MS2 run on ZnSiN2 (#160) finished: conduction-band effective mass = 0.22 m0
r²SCAN run on AlPbCsCl6 (#149) finished: conduction-band effective mass = 1.30 m0
r2SCAN+D3(BJ) run on Ag2TeF6 (#148) finished: conduction-band effective mass = 1.70 m0
vdW-DF3-opt2 run on SiGe3C6 (Cm) finished: conduction-band effective mass = 0.48 m0
HSE06 run on MgAs2 (#98) finished: conduction-band effective mass = 0.16 m0
r²SCAN run on Mg2Cd3Se3S2 (Cm) finished: conduction-band effective mass = 0.18 m0
PBEsol run on Ca2MgS3 (#71) (remark: doubtful) finished: conduction-band effective mass = 0.42 m0
r2SCAN+D3(BJ)+SOC run on Cs2AgRhCl6 (P-3m1) (remark: doubtful) finished: conduction-band effective mass = 1.52 m0
r2SCAN+D3(BJ) run on Y4O4IBr3 (#8) finished: conduction-band effective mass = 1.21 m0
r²SCAN run on K2FrI2Cl (#8) finished: conduction-band effective mass = 0.38 m0
r²SCAN run on MgSbS2Br (C2/m) (remark: doubtful) finished: conduction-band effective mass = 0.44 m0
r²SCAN run on Pb5CdSe3Te3 (#156) (remark: doubtful: the gap is so narrow that the bands may be inverted) finished: conduction-band effective mass = 0.19 m0